Calculated properties

| Compound | Space group | System | Theory | Calculated direct gap Eg,dir [eV] |
|---|---|---|---|---|
| magnesium tetraphosphide | P21/c | - | LDA | 0.618 |
| CsSnF2Br | Cm | +1.5% uniaxial strain along [010] | DD-PBE0 | 5.126 |